- In(101) on LiF(110) (rock salt structure): r2SCAN+rVV10 interfacial distance 2.83 angstrom
- Ga(010) on B2O3(01−11) (trigonal boria structure): r2SCAN+rVV10 interfacial distance 2.96 angstrom
- In(101) deposited on Nb2O5(111) (B-type pentoxide type): r2SCAN+rVV10 interfacial distance 2.11 angstrom
- Ni(111) deposited on Sr2TiO4(001) (K2NiF4 type): r2SCAN+rVV10 interfacial distance 2.40 angstrom
- CoAl(110) deposited on ZrO2(001) (baddeleyite structure): r2SCAN+rVV10 interfacial distance 1.31 angstrom
- Rh(111) deposited on YAlO3(100) (orthorhombic perovskite type): r2SCAN+rVV10 interfacial distance 2.06 angstrom
- Sc(0001) on TaN-ended TaN(0001) (ε-TaN structure): r2SCAN+rVV10 interfacial distance 1.66 angstrom
- Pt3Sn(111) deposited on YOF(0001) (rhombohedral oxyfluoride type): r2SCAN+rVV10 interfacial distance 2.59 angstrom